- Ca2RhPt3 [R-3m]: MACE-MPA-0 (machine-learned potential) c44 50.58 GPa, Poisson's ratio (Voigt–Reuss–Hill average) 0.302, polycrystalline longitudinal sound velocity 4.158 km s⁻¹, speed of sound (shear waves, polycrystal) 2.216 km s⁻¹, Debye temperature from elastic constants 277.6 K
- BiY3O6 [R-3]: MACE-MPA-0 (machine-learned potential) c44 51.45 GPa, Poisson's ratio (Voigt–Reuss–Hill average) 0.321, polycrystalline longitudinal sound velocity 5.682 km s⁻¹, speed of sound (shear waves, polycrystal) 2.919 km s⁻¹, Debye temperature from elastic constants 386.1 K
- BiSnRb [P6_3mc]: PBEsol c44 12.84 GPa, Poisson's ratio (Voigt–Reuss–Hill average) 0.267, polycrystalline longitudinal sound velocity 2.527 km s⁻¹, speed of sound (shear waves, polycrystal) 1.424 km s⁻¹, Debye temperature from elastic constants 138.1 K
- LiZn2ScO4 [I-42m], on the lattice of LiZn2GaO4: MACE-MPA-0 (machine-learned potential) c44 58.35 GPa, Poisson's ratio (Voigt–Reuss–Hill average) 0.370, polycrystalline longitudinal sound velocity 6.408 km s⁻¹, speed of sound (shear waves, polycrystal) 2.909 km s⁻¹, Debye temperature from elastic constants 428.3 K
- AlPdTi [P6_3/mmc]: PET-OMat-S (machine-learned potential) c44 26.37 GPa, Poisson's ratio (Voigt–Reuss–Hill average) 0.343, polycrystalline longitudinal sound velocity 5.576 km s⁻¹, speed of sound (shear waves, polycrystal) 2.726 km s⁻¹, Debye temperature from elastic constants 366.0 K
- Ti2ZnFeO6 [R3]: PET-OMat-S (machine-learned potential) c44 22.63 GPa, Poisson's ratio (Voigt–Reuss–Hill average) 0.386, polycrystalline longitudinal sound velocity 6.747 km s⁻¹, speed of sound (shear waves, polycrystal) 2.911 km s⁻¹, Debye temperature from elastic constants 442.6 K
- Ni8Mg [I4/mmm]: MACE-MPA-0 (machine-learned potential) c44 111.4 GPa, Poisson's ratio (Voigt–Reuss–Hill average) 0.299, polycrystalline longitudinal sound velocity 5.706 km s⁻¹, speed of sound (shear waves, polycrystal) 3.055 km s⁻¹, Debye temperature from elastic constants 450.9 K
- IrZnCsCl6 [P312]: SevenNet-l3i5+D3(BJ) (machine-learned potential) c44 6.03 GPa, Poisson's ratio (Voigt–Reuss–Hill average) 0.358, polycrystalline longitudinal sound velocity 2.987 km s⁻¹, speed of sound (shear waves, polycrystal) 1.406 km s⁻¹, Debye temperature from elastic constants 153.8 K
- CsCl-type HgCa: HSE06 c44 30.97 GPa, Poisson's ratio (Voigt–Reuss–Hill average) 0.223, polycrystalline longitudinal sound velocity 3.136 km s⁻¹, speed of sound (shear waves, polycrystal) 1.873 km s⁻¹, Debye temperature from elastic constants 205.3 K
- Sc8Ru2LiZn [I4/mmm]: PET-OMat-S (machine-learned potential) c44 39.71 GPa, Poisson's ratio (Voigt–Reuss–Hill average) 0.276, polycrystalline longitudinal sound velocity 5.188 km s⁻¹, speed of sound (shear waves, polycrystal) 2.885 km s⁻¹, Debye temperature from elastic constants 349.7 K
- Sr6CSCl6 [P4/mmm]: SevenNet-0 (machine-learned potential) c44 12.23 GPa, Poisson's ratio (Voigt–Reuss–Hill average) 0.288, polycrystalline longitudinal sound velocity 4.527 km s⁻¹, speed of sound (shear waves, polycrystal) 2.470 km s⁻¹, Debye temperature from elastic constants 265.1 K
- Pd3Co2Fe2 [R3m]: MACE-MPA-0 (machine-learned potential) c44 59.12 GPa, Poisson's ratio (Voigt–Reuss–Hill average) 0.324, polycrystalline longitudinal sound velocity 4.896 km s⁻¹, speed of sound (shear waves, polycrystal) 2.500 km s⁻¹, Debye temperature from elastic constants 350.6 K